DFT results

| compound | symmetry | theory | density [g/cm³] | energy above competing phases [meV/atom] | cohesive energy [eV/atom] | states at Fermi level [per eV per atom] |
|---|---|---|---|---|---|---|
| YThN2 | P4/mmm | r²SCAN | 8.99 | 28 | 6.73 | 0.26 |